Computed values

compound  space group  case  functional  remark  CBM depth below vacuum [eV]  experiment
Sn2GeSe6  P-31m  2D sheet, thickness of 3 layers  LAK  -  5.27  -
WMo2S6  Cm  sheet, 1 layer  HSE06@PBE  -  3.61  -
rubidium sulphide (Rb2S)  Pnma  (010)-oriented surface, 7.6 Å slab  PBEsol  -  1.41  -
Ir2SbAsS2  P21  (001)-oriented surface, 5.9 Å slab  PBEsol  -  4.52  -
Cu4TiS4  I-42m  (001) surface, 15.7 Å film  WC  -  4.81  -
GeSiO4  Pmn21  (100)-oriented surface, 5.6 Å slab  PBE  -  5.22  -
Mg2ZnCl6  C2/m  2D sheet, 1 monolayer  HSE06@PBE  -  2.55  -
Ge3Si  C2/m  (100)-oriented surface, H-terminated 13.0 Å slab  r2SCAN  -  3.59  -
Hg2SeTe  R3m  (11-20) surface, 9.1 Å film  RPBE  -  4.17  -
GaTeCl  -  2D sheet  AM05  -  3.97  -
tetragonal zinc diphosphide  -  (001)-oriented surface, 4.6 Å slab  PBEsol  -  3.56  -
Sn2GeSi  P3m1  (11-20) surface, 8.6 Å film, hydrogen-capped  PBE  -  3.67  -
SnBiSbTe4  R3m  2D sheet, thickness of 2 layers  WC  doubtful  4.31  -
silicon (Si)  C2/m  (001)-oriented surface, H-terminated 7.9 Å slab  revPBE  -  3.86  -
Ge2SSe  Pmc21  2D sheet, thickness of 2 layers  optB86b-vdW  -  3.65  -
2H β-gallium(II) selenide  -  2D sheet, thickness of 3 layers  HSE06@PBE  -  3.68  GaSe (phase not stated): electron affinity 3.35 eV
In3NPSb  P3m1  (11-20)-oriented surface, 8.1 Å slab  WC  -  4.31  -
perovskite MgGeO3  Pnma  (001) surface, 7.4 Å film  LDA  -  5.24  -
GeAsSe  -  neutral vacant Ge site (site 2 of 2) in a sheet, simulation box of 24 atoms  PBE  -  4.37  -
AlGaN2  P3m1  (11-20)-oriented surface, 4.7 Å slab  PBE0@PBE  -  3.11  -
chalcopyrite CuGaSe2  I-42d  (110) surface, 7.9 Å film  rVV10  -  4.21  CuGaSe2 (I-42d): electron affinity 4 eV
monoclinic aluminium niobate  C2/m  (100)-oriented surface, 5.8 Å slab  HSE06@PBE  -  3.02  -
WMoSe4  Pmma  2D sheet, 1 monolayer  PBE+D3(BJ)  -  3.66  -
lautite (CuAsS)  -  (010)-oriented surface, 5.6 Å slab  PBEsol  -  4.09  -
Ga2AlAs3  P3m1  (11-20) surface, 10.1 Å film  PBE+D3  -  4.31  -
In3PAsSb  Imm2  (100)-oriented surface, 10.9 Å slab  HSE06  -  3.84  -
layered hexagonal AlN  P63/mmc  (11-20) surface, 5.0 Å film  HSE06  -  2.75  AlN (wurtzite, P63mc): electron affinity 1.9 eV (298 K)
orthorhombic perovskite cesium lead tribromide  -  (010)-oriented surface, 9.3 Å slab  PW91  -  2.77  -
BaSnS2  -  film, in (010) orientation,, thickness of about 12 Å, with substitution of the outermost Ba by Ca  PBEsol  -  2.66  -
Pt3Se5S  -  2D sheet  r2SCAN  doubtful  4.46  -
wolframite-type zinc tungstate  -  (001)-oriented surface, 7.4 Å slab  HSE06@PBE  -  4.98  -
B1 cesium iodide  -  (001)-oriented surface, 3.8 Å slab  PBEsol  -  1.44  CsI (Pm-3m): electron affinity 0.1 eV